Calculated properties

According to GGA-PBEsol, the (1 1 0) facet of Ta-Mn compound Ta4Mn (I4/m, #87) (film thickness 15.3 Å) has a specific surface energy of 2.91 J/m^2.
According to DFT-LDA, the (0001) facet of Pd-Cu compound Pd3Cu (P6_3/mmc, #194) (film thickness 11.1 Å) (remark: doubtful: it includes the strain energy of another functional's geometry) has a specific surface energy of 1.80 J/m^2.
At the HSE06 hybrid DFT level, the (1 0 0) facet of Nb-Ni compound Nb5Ni (Cmmm, #65) (film thickness 9.1 Å) (remark: doubtful: it includes the strain energy of another functional's geometry) shows a specific surface energy of 2.26 J/m^2.
At the r2SCAN meta-GGA level, the (11-20) facet of iridium nickel antimonide (IrNi2Sb6) (P-31m, #162) (film thickness 13.3 Å) shows a specific surface energy of 1.08 J/m^2.
At the HSEsol level, the (1 0 0) facet of yttrium cobalt germanide (YCo2Ge2) (P4/nmm, #129) (film thickness 8.0 Å) (remark: doubtful: it includes the strain energy of another functional's geometry) shows a specific surface energy of 1.82 J/m^2.
At the PET-OMat-S (machine-learned potential) level, the (1 1 1) facet of cesium neptunium bromide (Cs2NpBr6) (Fm-3m, #225) (film thickness 19.0 Å) shows a specific surface energy of 0.03 J/m^2.
At the HSE06 hybrid DFT level, the (010) surface of BaSr2RhO5 (Immm) (8.9 Å film) (remark: doubtful: it includes the strain energy of another functional's geometry) shows a specific surface energy of 1.32 J/m^2.
At the HSE12s level, the (1 1 0) facet of Mg-Sc-Ni compound MgSc2Ni (P4/mmm, #123) (film thickness 9.0 Å) (remark: doubtful: it includes the strain energy of another functional's geometry) shows a specific surface energy of 1.20 J/m^2.
According to EAM (force field), the (11-20) surface of PtPd3 (P-6m2) (5.5 Å film) has a specific surface energy of 1.99 J/m^2.
According to HISS, the (11-20) facet of rubidium lithium yttrium chloride (RbLi2YCl6) (R-3, #148) (film thickness 9.7 Å) (remark: doubtful: it includes the strain energy of another functional's geometry) has a specific surface energy of 0.23 J/m^2.
According to HSEsol, the (10-10) facet of Ni-Au-In compound Ni2AuIn (P6mm, #183) (film thickness 5.8 Å) (remark: doubtful: it includes the strain energy of another functional's geometry) has a specific surface energy of 1.35 J/m^2.
According to MACE-MPA-0+D3(BJ) (machine-learned potential), the (100) surface of In5AsSb4 (I-4) (5.1 Å film) has a specific surface energy of 0.70 J/m^2.
At the r2SCAN meta-GGA level, MgGeSb2(11-20) surface (P3m1, #156) (film thickness 8.9 Å) shows a specific surface energy of 0.31 J/m^2.
At the HSE06 hybrid DFT level, the (1 0 0) facet of barium strontium tungsten oxide (BaSrW2O8) (I-4m2, #119) (film thickness 11.8 Å) shows a specific surface energy of 0.27 J/m^2.
According to r2SCAN meta-GGA, the (10-11) surface of Ru2Rh (P-3m1) (9.2 Å film) has a specific surface energy of 2.99 J/m^2.
At the optB88-vdW level, the (1 1 0) facet of Sc-Co-Cu compound Sc5Co4Cu (P4/mmm, #123) (film thickness 6.5 Å) (remark: doubtful: it includes the strain energy of another functional's geometry) shows a specific surface energy of 1.93 J/m^2.